Simulation summary

Crystal; Theory; Density of states within about 0.2 eV of the Fermi level [states/eV per atom]; Mean Fermi velocity [10⁵ m/s]
rock-salt ScS; LDA; 0.492; 7.656